| Formula | Symmetry | Case | Functional | Remark | Result |
|---|---|---|---|---|---|
| LaTi2Mn3 | P4/mmm | - | MACE-MPA-0 (machine-learned potential) | - | bulk modulus B0 70 GPa |
| CaLaPtCu | Amm2 | - | GGA-PBEsol | without LO-TO splitting | highest optical phonon frequency at Γ 184 cm⁻¹ |
| Al1 Ga3 P2 Sb2 | P3m1, #156 | +2% uniaxial strain along [11-20], other dimensions held | GGA-PBEsol | - | N(E) within ~0.2 eV of EF 0.053 states/eV per atom; ΔE vs. the undeformed cell 3.230 meV per atom; uniaxial stress (tension positive) 2.089 GPa |
| strontium zinc oxide (Sr3ZnO4) | Cmmm, #65 | - | r²SCAN0 | - | calculated min. direct gap 4.553 eV |